First-principles data

Within rigid-ion Morse (force field), Sc2GeSiO7 [Cm] is found to have a lowest q = 0 optical phonon frequency ν_opt (minus sign if imaginary) of 108.2 1/cm.
Within PET-OMat-S (machine-learned potential), Cu₂Cd₂N [No. 123] is found to have a compression modulus of 68 GPa.